Simulation summary

Crystal & Case & Functional & Remark & Result \\
\hline
O vacancy with added H and F near the interface of orthorhombic Hf0.5Zr0.5O2(100) on amorphous SiO2 & at a depth of 0.3 Å in orthorhombic Hf0.5Zr0.5O2, measured from interface 1 & HISS & one site in one model; not checked against measurements & ΔEb (positive if bound) vs. free H and F atoms, charge +2 in both initial and final states 7.28 eV; ΔEb (positive if bound) vs. free H and F atoms, charge +1 in both initial and final states 7.13 eV; ΔEb (positive if bound) vs. free H and F atoms, charge 0 in both initial and final states 7.93 eV; ΔEb (positive if bound) vs. free H and F atoms, charge -1 in both initial and final states 7.79 eV; ΔEb (positive if bound) vs. free H and F atoms, charge -2 in both initial and final states 7.73 eV; binding energy (positive if bound) relative to a free H atom and a free F atom (Fermi level at the VBM of orthorhombic Hf0.5Zr0.5O2) 7.28 eV \\
O vacancy with added H and F near the interface of SiO2 on Si0.75Ge0.25(001) strained to Si & in the Si0.75Ge0.25, 0.3 Å away from interface 1 & HSE & one site in one model; not checked against measurements & ΔEb (positive if bound) vs. free H and F atoms, charge 0 in both initial and final states 7.36 eV; binding energy (positive if bound) relative to a free H atom and a free F atom (Fermi level at the VBM of Si0.75Ge0.25) 7.36 eV; binding energy (positive if bound) relative to a free H atom and a free F atom (Fermi level at mid-gap of Si0.75Ge0.25) 7.36 eV; binding energy (positive if bound) relative to a free H atom and a free F atom (Fermi level at the CBM of Si0.75Ge0.25) 7.36 eV \\